According to r2SCAN, MoIr2Al8 (space group Immm) has a single-crystal elastic constant C11 of 325 GPa, a single-crystal elastic constant C12 of 80.9 GPa, a single-crystal elastic constant C13 of 113 GPa, a single-crystal elastic constant C22 of 261 GPa, a single-crystal elastic constant C23 of 97.4 GPa and a single-crystal elastic constant C33 of 281 GPa.
According to r²SCAN+rVV10 shifted to the HSE06 gap, monoclinic GeAs (space group C2/m, no. 12) has a computed E_onset − Eg of 0.36 eV, a direct absorption edge (α = 10 μm⁻¹) of 2.07 eV, a linear absorption coefficient (direct transitions, 589 nm) of 10 per μm and an ideal solar cell efficiency for a 0.5 μm thick absorber with direct absorption only of 24.7 %.